1. BiNiNbO5 in P-1: r²SCAN+U shortest Nb–O distance 1.80 Å, shortest Ni–O distance 2.05 Å, shortest Bi–O distance 2.11 Å
2. Fe(AsF3)2(AsF6)2 in P21/c: r²SCAN+U+rVV10 shifted to the HSE06 gap E_onset (direct absorption, α = 1/μm) 6.24 eV, calculated absorption onset energy minus bandgap 2.15 eV, E_onset (direct absorption, α = 10/μm) 6.71 eV, optical absorption coefficient for vertical transitions at a wavelength of 589 nm 0.00 per μm, theoretical maximum power conversion efficiency of a 0.5 μm thick solar cell from direct absorption 0.0 %
3. CaAu₄Al₂ in I4/mmm, tetragonal: DFT (r2SCAN) optical reflectivity R at 450 nm 59 %, optical reflectivity R at 550 nm 66 %, optical reflectivity R at 633 nm 68 %, optical reflectivity R at 650 nm 69 %
4. Sr₃EuCl₈ in I4/mmm, tetragonal: r²SCAN+rVV10 Vzz at the Eu nucleus 0.00 ×10²¹ V/m², Vzz at the Cl nucleus 0.24 ×10²¹ V/m², electric field gradient asymmetry η at the chlorine nucleus 0.08, abs(CQ) for Cl 0.469 MHz, Cl NQR frequency ν_NQR (highest line) 0.235 MHz
5. Sr2Pa2O5Se2 in I4/mmm: DFT (r2SCAN) occupation n_4p per Se atom 5.1, centroid of the occupied Se 4p PDOS (E_VBM = 0) -1.02 eV
6. SrY₂Ni₄Ga₂ in C2/m, monoclinic: DFT (r2SCAN) occupation n_4p per Ga atom 2.8, centroid of the occupied Ga 4p PDOS (EF = 0) -2.69 eV
7. Hf₃Au₄Al₂ in C2/m, monoclinic: DFT (r2SCAN) interband imaginary permittivity ε″ at 0.5 eV 52, interband imaginary permittivity ε″ at 0.75 eV 30, interband imaginary permittivity ε″ at 1 eV 23, interband imaginary permittivity ε″ at 1.25 eV 21, interband imaginary permittivity ε″ at 1.5 eV 20, interband imaginary permittivity ε″ at 2 eV 19
8. MgTi5Pt6 in Immm: DFT (r2SCAN) avg. Bader vol. (Mg) 5.1 Å3, avg. Bader vol. (Ti) 9.8 Å3, avg. Bader vol. (Pt) 21.8 Å3
9. La₃Mg₇Ir₄ in C2/m, monoclinic: DFT (r2SCAN) formation energy from the elements -0.49 eV per atom
10. TlFeSe2 in C2/m: r²SCAN+rVV10 second-order elastic constant C46 6.7 GPa
11. Mg3InN in Pm-3m: DFT (r2SCAN) In 5s contribution to N(EF) in states per eV per In atom 0.050, In 5p contribution to N(EF) in states per eV per In atom 0.81, N 2p contribution to N(EF) in states per eV per N atom 0.24
12. LaIrAl₃ in I4mm, tetragonal: DFT (r2SCAN) shortest Ir–Al distance 2.45 Å, shortest La–Al distance 3.21 Å
13. Ca₂MgPd₃Sb₄ in P4̄m2, tetragonal: DFT (r2SCAN) occupation n_4d per Pd atom 9.5, centroid of the occupied Pd 4d PDOS (EF = 0) -3.20 eV, occupation n_5s per Sb atom 1.7, centroid of the occupied Sb 5s PDOS (EF = 0) -9.61 eV, occupation n_5p per Sb atom 3.9, centroid of the occupied Sb 5p PDOS (EF = 0) -3.21 eV
14. CsAgCeBr₆ in P3̄1c, trigonal: r²SCAN+rVV10 occupation n_5p per Cs atom 6.0, centroid of the occupied Cs 5p PDOS (E_VBM = 0) -7.26 eV, occupation n_4d per Ag atom 9.9, centroid of the occupied Ag 4d PDOS (E_VBM = 0) -2.00 eV, occupation n_5d per Ce atom 2.0, occupation n_4f per Ce atom 1.0
15. LaScNi₂P₂ in P3̄m1, trigonal: DFT (r2SCAN) shortest Ni–P distance 2.25 Å, shortest Sc–Ni distance 2.80 Å, shortest La–P distance 3.09 Å
16. Sc₆FeSb₂ in P6̄2m, hexagonal: DFT (r2SCAN) log-log slope of magnetic moment versus volume 1.71, hydrostatic bulk modulus 74.1 GPa
17. WCo3 in Pmmn: DFT (r2SCAN) log-log slope of magnetic moment versus volume 2.99, hydrostatic bulk modulus 235 GPa
18. K2Zn(SeO4)2·6H2O in P21/c: DFT (r2SCAN) valence-band separation Ev1 − Ev2 0.00 eV
19. AgMnF5 in C2/c: hybrid DFT (HSE06) calculated band gap in one spin channel 4.83 eV
20. Nb₂RuB₂ in P4/mbm, tetragonal: DFT (r2SCAN) density of states at the Fermi level 0.48 per eV per atom
21. SrBr2·6H2O in P321: r²SCAN+rVV10 occupation n_2p per O atom 5.0, centroid of the occupied O 2p PDOS (E_VBM = 0) -4.31 eV, occupation n_1s per H atom 0.4, centroid of the occupied H 1s PDOS (E_VBM = 0) -7.09 eV, occupation n_4p per Br atom 5.6, centroid of the occupied Br 4p PDOS (E_VBM = 0) -0.77 eV
22. ordered Sr₀.₇₅Ca₀.₂₅Al₂ in R3m, rhombohedral: DFT (r2SCAN) volume per atom 22.9 Å^3/atom
23. K₂CePuS₄ in P2/m, monoclinic: r²SCAN+rVV10 separation of the two highest valence bands in the VBM spin channel 0.00 eV, energy separation between the spin-up and spin-down valence-band maxima 0.61 eV
24. Na₂GeS₃ in P2₁/c, monoclinic: r²SCAN + spin-orbit coupling valence-band spin-splitting energy 0.00 meV, valence-band spin-splitting constant 0.00 eV Å, energy separation of the spin-split conduction bands 0.00 meV, spin-splitting coefficient α for conduction electrons 0.00 eV Å